Computed values

Compound, Space group, Method, Average electron effective mass [m₀]
K3PmY2Se6, C2/m, r2SCAN+rVV10, 0.54
orthorhombic B3N3H3Br3, No. 62, r2SCAN+rVV10, 1.60
orthorhombic PrOsH5, No. 63, r2SCAN, 0.75
cubic Tl3TaS4, No. 217, r2SCAN+rVV10, 1.10